Calculated properties

Within LC-ωPBE-D3(BJ)/SMD//B3LYP-D4 with no outer waters, the aqueous conversion of [La(C4H5O6)(H2O)7]²⁺ (square antiprismatic, singlet, ligand bound by 1 carboxyl O, protonated at alcohol O ×2 and carboxyl O) to [La(C4H5O6)(H2O)5]²⁺ (square antiprismatic, singlet, ligand bound by 2 alcohol OH and 1 carboxyl O, protonated at carboxyl O and coordinated alcohol O ×2) (balanced by liquid water; ligand, in any protonation state: L-tartrate) (remark: not checked against measurements) is found to have a standard ΔG at 25 °C of -11.6 kJ mol⁻¹. Within LC-ωPBE-D3(BJ)/SMD//B3LYP-D4 with no outer waters, the aqueous conversion of [Ti(C2O4)3]²⁻ (distorted octahedral, singlet, ligand bound by 6 carboxyl O) to [Ti(C2HO4)(C2O4)2(OH)]²⁻ (octahedral, singlet, ligand bound by 5 carboxyl O, protonated at carboxyl O) (balanced by liquid water; ligand, in any protonation state: oxalate) (remark: not checked against measurements) is found to have a standard ΔG at 25 °C of 23.6 kJ mol⁻¹. the aqueous conversion of [Ti(SO4)2(H2O)4] (pentagonal bipyramidal, singlet, ligand bound by 3 sulfuryl O) to [Ti(HSO4)(SO4)(OH)(H2O)3] (octahedral, singlet, ligand bound by 2 sulfuryl O, protonated at sulfuryl O) (balanced by liquid water; ligand, in any protonation state: sulfate) was studied in ωB97M-V/SMD//B3LYP-D4 with no outer waters (remark: not checked against measurements), where its standard ΔG at 25 °C equals -16.0 kJ mol⁻¹. Within LC-ωPBE-D3(BJ)/SMD//B3LYP-D4 with no outer waters, the aqueous conversion of [MoO(C2H4NO2)(OH)2(H2O)] (distorted octahedral, doublet, ligand bound by 1 amine N and 1 carboxyl O) to [MoO(C2H4NO2)(OH)2] (square pyramidal, doublet, ligand bound by 1 amine N and 1 carboxyl O) (balanced by liquid water; ligand, in any protonation state: glycinate) (remark: not checked against measurements) is found to have a standard ΔG at 25 °C of -15.9 kJ mol⁻¹. the aqueous conversion of [In(C3H2O4)3]³⁻ (octahedral, singlet, ligand bound by 6 carboxyl O) to [In(C3H2O4)3(H2O)]³⁻ (octahedral, singlet, ligand bound by 5 carboxyl O) (balanced by liquid water; ligand, in any protonation state: malonate) was studied in LC-ωPBE-D3(BJ)/SMD//B3LYP-D4 with no outer waters (remark: not checked against measurements), where its standard ΔG at 25 °C equals 32.1 kJ mol⁻¹. the aqueous conversion of [Mn(HSO4)(H2O)5]⁺ (octahedral, sextet, ligand bound by 1 sulfuryl O, protonated at sulfuryl O) to [Mn(HSO4)(H2O)4]⁺ (octahedral, sextet, ligand bound by 2 sulfuryl O, protonated at sulfuryl O) (balanced by liquid water; ligand, in any protonation state: sulfate) was studied in r2SCAN-D4/SMD//B3LYP-D4 with no outer waters (remark: not checked against measurements), where its standard ΔG at 25 °C equals 18.6 kJ mol⁻¹. the aqueous conversion of [Hf(C2H3NO2)(OH)4]²⁻ (distorted octahedral, singlet, ligand bound by 1 O on N and 1 carbonyl O) to [Hf(C2H4NO2)(OH)5]²⁻ (pentagonal bipyramidal, singlet, ligand bound by 1 O on N and 1 carbonyl O, protonated at amide N) (balanced by liquid water; ligand, in any protonation state: acetohydroxamate) was studied in r2SCAN-D4/SMD//B3LYP-D4 with no outer waters (remark: not checked against measurements), where its standard ΔG at 25 °C equals 9.8 kJ mol⁻¹. Within ωB97M-V/SMD//B3LYP-D4 with no outer waters, the aqueous conversion of [Ce(C2H4O7P2)(H2O)4]⁻ (roughly pentagonal bipyramidal, doublet, ligand bound by 3 phosphoryl O, protonated at alcohol O) to [Ce(C2H5O7P2)(OH)(H2O)4]⁻ (capped octahedral, doublet, ligand bound by 2 phosphoryl O, protonated at alcohol O and phosphoryl O) (balanced by liquid water; ligand, in any protonation state: 1-hydroxyethane-1,1-diphosphonate) (remark: not checked against measurements) is found to have a standard ΔG at 25 °C of 27.8 kJ mol⁻¹. Within PBE0-D3(BJ)/SMD//B3LYP-D4 with no outer waters, the aqueous conversion of [CrF3(H2O)2]⁻ (square pyramidal, quintet) to [CrF3(H2O)]⁻ (square planar, quintet) (balanced by liquid water) (remark: not checked against measurements) is found to have a standard ΔG at 25 °C of -9.2 kJ mol⁻¹. Within PBE0-D3(BJ)/SMD//B3LYP-D4 with no outer waters, the aqueous conversion of [NiCl4(H2O)2]⁻ (octahedral, doublet) to [NiCl4(H2O)]⁻ (square pyramidal, doublet) (liquid water as the balancing species) (remark: not checked against measurements) is found to have a standard ΔG at 25 °C of -5.3 kJ mol⁻¹. Within ωB97M-V/SMD//B3LYP-D4 with 12 explicit outer waters and a learned potential's vibrations, the aqueous conversion of [Sn(SO4)2(H2O)2]²⁻ (seesaw, singlet, ligand bound by 2 sulfuryl O) to [Sn(SO4)2(H2O)3]²⁻ (square pyramidal, singlet, ligand bound by 2 sulfuryl O) (balanced by liquid water; ligand, in any protonation state: sulfate) (remark: not checked against measurements; unsure by about 10 kJ/mol) is found to have a standard ΔG at 25 °C of 6.0 kJ mol⁻¹. the aqueous conversion of [Mn(SO4)(H2O)5]⁺ (octahedral, quintet, ligand bound by 1 sulfuryl O) to [Mn(HSO4)(OH)(H2O)4]⁺ (octahedral, quintet, ligand bound by 1 sulfuryl O, protonated at sulfuryl O) (balanced by liquid water; ligand, in any protonation state: sulfate) was studied in r2SCAN-D4/SMD//B3LYP-D4 with no outer waters (remark: not checked against measurements), where its standard ΔG at 25 °C equals 3.8 kJ mol⁻¹. Within LC-ωPBE-D3(BJ)/SMD//B3LYP-D4 with no outer waters, the aqueous conversion of [Y(C2H7O7P2)(H2O)6]²⁺ (square antiprismatic, singlet, ligand bound by 2 phosphoryl O, protonated at alcohol O and phosphoryl O ×3) to [Y(C2H7O7P2)(H2O)8]²⁺ (capped square antiprismatic, singlet, ligand bound by 1 phosphoryl O, protonated at alcohol O and phosphoryl O ×3) (balanced by liquid water; ligand, in any protonation state: 1-hydroxyethane-1,1-diphosphonate) (remark: not checked against measurements) is found to have a standard ΔG at 25 °C of 37.2 kJ mol⁻¹. Within PBE0-D3(BJ)/SMD//B3LYP-D4 with no outer waters, the aqueous conversion of [NbO(C2H4NO2)(C2H5NO2)(OH)2] (distorted octahedral, singlet, ligand bound by 1 amine N and 2 carboxyl O, protonated at amine N) to [NbO(C2H4NO2)2(OH)(H2O)] (pentagonal bipyramidal, singlet, ligand bound by 2 amine N and 2 carboxyl O) (balanced by liquid water; ligand, in any protonation state: glycinate) (remark: not checked against measurements) is found to have a standard ΔG at 25 °C of 7.9 kJ mol⁻¹. the aqueous conversion of [Ta(C5H9NO2)(OH)5] (octahedral, singlet, ligand bound by 1 carboxyl O, protonated at amine N) to [Ta(C5H8NO2)(OH)4] (octahedral, singlet, ligand bound by 1 amine N and 1 carboxyl O) (balanced by liquid water; ligand, in any protonation state: L-prolinate) was studied in PBE0-D3(BJ)/SMD//B3LYP-D4 with no outer waters (remark: not checked against measurements), where its standard ΔG at 25 °C equals -18.2 kJ mol⁻¹. Within r2SCAN-D4/SMD//B3LYP-D4 with no outer waters, the aqueous conversion of [Mg(C3H2O4)(OH)(H2O)3]⁻ (octahedral, singlet, ligand bound by 2 carboxyl O) to [Mg(C3H2O4)(OH)(H2O)2]⁻ (trigonal bipyramidal, singlet, ligand bound by 2 carboxyl O) (balanced by liquid water; ligand, in any protonation state: malonate) (remark: not checked against measurements) is found to have a standard ΔG at 25 °C of -1.4 kJ mol⁻¹.